DFT results

When a sheet of 3R-MoS2 (space group R3m) (5 layers) is calculated with r2SCAN, the theoretical band gap is 0.91 eV.
When Ge2SiC (space group #115) is calculated with r²SCAN+D3(BJ), the density of states within about 0.4 eV of the Fermi level is 0.057 states/eV per atom.
We ran PBE on ordered NiGe0.5Si0.5 (space group #4) and found that its lattice constant a is 4.652 Å, its lattice constant b is 4.553 Å, its lattice constant c is 4.704 Å, its density is 7.275 g/cm³, its mean distance to the nearest neighbour is 2.376 Å and its β of the conventional cell is 91.97 °.
When alpha-cristobalite-like carbon dioxide is calculated with PBE, the lattice constant a is 4.070 Å, the lattice constant c is 5.642 Å, the density is 3.127 g/cm³, the mean distance to the nearest neighbour is 1.377 Å and the shortest distance between two atoms is 1.377 Å. In experiments on CO2 (solid, Pa-3), the density is 1.565 g/cm³ (193 K).